First-principles data

According to one-shot HSE06 on r²SCAN+rVV10 orbitals and geometries, an antipolar Pbca Hf0.5Zr0.5O2 (001) slab in vacuum (6 cation layers) (indexed with a = 10.0 Å, b = 5.2 Å, c = 5.1 Å, alternating Hf/Zr planes, +3% in-plane biaxial strain, unpassivated) (remark: this method missed its lab check; it may have no barrier to the lower form; only metastable; the k-mesh can miss a band edge) has an ionisation energy from the bulk band edge (face with the higher vacuum level) of 9.05 eV and an ionisation energy from the bulk band edge (face with the lower vacuum level) of 8.89 eV.